Computed values

With r2SCAN, from the optical spectrum, we obtain for Pt2KB2 in Cmcm a free-carrier plasma energy of 3.45 eV. Calculations on Pt2CaBa3 in R3m with r2SCAN, from the optical spectrum yield a free-carrier plasma energy of 2.18 eV. With r2SCAN+rVV10, from the optical spectrum, we obtain for PdTeSe in P-3m1 a free-carrier plasma energy of 5.17 eV. Calculations on TaHf2N4 in I4/mmm with r2SCAN, from the optical spectrum yield a free-carrier plasma energy of 4.48 eV. Calculations on Ba3Al4Ge4 in Immm with r2SCAN, from the optical spectrum yield a free-carrier plasma energy of 3.73 eV. With r2SCAN+rVV10, from the optical spectrum, we obtain for BaPb3Bi4 in P4/mmm a free-carrier plasma energy of 5.35 eV. Calculations on PtMg2Sr in Cmcm with r2SCAN, from the optical spectrum yield a free-carrier plasma energy of 4.28 eV. With r2SCAN, from the optical spectrum, we obtain for MgBaGe4 in P6/mmm a free-carrier plasma energy of 5.50 eV. With PBEsol, from the optical spectrum, we obtain for TaCaN2 in P63/mmc (wavelength: 555, thickness: 200) a free-carrier plasma energy of 5.27 eV. With r2SCAN, from the optical spectrum, we obtain for SrPtCd in Pnma a free-carrier plasma energy of 4.01 eV. Calculations on MoLiO3 in Imm2 with r2SCAN, from the optical spectrum yield a free-carrier plasma energy of 4.86 eV. With r2SCAN, from the optical spectrum, we obtain for Ni4WP16 in C2/c (wavelength: 633, thickness: 10) a free-carrier plasma energy of 1.90 eV. Calculations on Al3Ca2Si in R-3m (wavelength: 633, thickness: 10) with PBEsol, from the optical spectrum yield a free-carrier plasma energy of 4.91 eV. Calculations on Pd2LuSi2 in I4/mmm with r2SCAN, from the optical spectrum yield a free-carrier plasma energy of 5.62 eV. Calculations on Ga5NiMg in P4/mmm with r2SCAN, from the optical spectrum yield a free-carrier plasma energy of 6.99 eV. With r2SCAN+rVV10, from the optical spectrum, we obtain for TaHgS2 in P63/mmc a free-carrier plasma energy of 3.88 eV. With r2SCAN, from the optical spectrum, we obtain for Pt2Mg7C in I4/mmm a free-carrier plasma energy of 5.62 eV. With r2SCAN, from the optical spectrum, we obtain for Cd4Pd5Si in P4/mmm a free-carrier plasma energy of 5.82 eV. Calculations on Ga4NiLu in Cmcm (wavelength: 633, thickness: 10) with PBEsol, from the optical spectrum yield a free-carrier plasma energy of 4.78 eV. With r2SCAN, from the optical spectrum, we obtain for Sn5Li13 in P-3m1 a free-carrier plasma energy of 3.95 eV. Calculations on Zr2KCO2 in P-3m1 (wavelength: 633, thickness: 10) with r2SCAN, from the optical spectrum yield a free-carrier plasma energy of 4.09 eV. Calculations on Pd4SiP in P4/mmm (wavelength: 532, thickness: 10) with PBEsol, from the optical spectrum yield a free-carrier plasma energy of 5.52 eV. Calculations on Zr8P7 in Fm-3m with r2SCAN, from the optical spectrum yield a free-carrier plasma energy of 3.91 eV. Calculations on LaPdSi3 in I4mm with r2SCAN, from the optical spectrum yield a free-carrier plasma energy of 4.76 eV.